{"compound": "BaMgPd2Zn2", "space_group": "P-3m1", "method": "r²SCAN-L", "energy of formation [eV/atom]": -0.5}
{"compound": "ordered Ba2Zn0.25Cd0.75", "space_group": "C2/m", "method": "r2SCAN", "density of states within about 0.4 eV of the Fermi level [states/eV per atom]": 0.956, "highest zone-centre vibration of the computed cell [cm⁻¹]": 89.24, "energy of mixing from Ba2Zn and Ba2Cd in the I4/mmm structure [meV/atom]": 2.861}